| crystal | symmetry | system | method | result |
|---|---|---|---|---|
| PrAgZn | Imm2 | - | r²SCAN | E_form -0.34 eV/atom |
| zinc tin nitride (ZnSnN2) | P3m1, no. 156 | temperature: 300 | Boltzmann equation in r²SCAN | r²SCAN-calculated mean κ_ph at 300 K 7.6 W m-1 K-1; 300 K lattice thermal conductivity (LTC) in the lowest-κ direction from r2SCAN Boltzmann transport calculations 7.37 W m-1 K-1; ratio of κ_L in the most conductive direction to that in the least conductive at 300 K (Boltzmann transport, r²SCAN) 1.11; average phonon broadening relative to mode frequency at 300 K from the BTE with the r2SCAN functional 4.99 %; r2SCAN BTE coherent share of κ_lat at 300 K 3.79 % |
| hafnium oxide (HfO2) | P42/nmc, no. 137 | (102) surface | r²SCAN | surface energy σ 1.48 J/m² |
| strontium chromium nitride (Sr5Cr2N7) | P-1, no. 2 | - | r²SCAN | static ε_r 15.2 |
| scandium titanium nitride (Sc2TiN3) | Immm, no. 71 | spin-orbit: if heavy | r²SCAN | r2SCAN logarithmically averaged phonon energy ħω_log, with the spin-orbit coupling correction if any 40.2 meV; intrinsic London penetration depth from r²SCAN, with any correction for spin-orbit coupling 47 nm; ξ_clean (r²SCAN, incl. spin-orbit coupling correction, if any) 933 nm; product λ⟨ω²⟩ of EPC constant and mean square phonon frequency in r2SCAN, with any SOC correction 889 meV² |
| kesterite Cu2ZnGeS4 | - | temperature: 600, bands: hse06, carriers: electrons, doping: 19 | phonons at Γ and the response to a field (r²SCAN) | ε_s (AMSET input) 10.4; effective polar optical phonon energy ħω_po 39 meV |
| Zr5Ga4 | P63/mcm | - | GGA-PBEsol | mass density 7.21 g/cc; formation energy with respect to competing phases 29 meV atom⁻¹; DOS(E_F) 1.08 per eV per atom |
| La-Mn-Al compound LaMn4Al8 | I4/mmm, no. 139 | (100) surface | r²SCAN | surface energy σ 1.41 J/m² |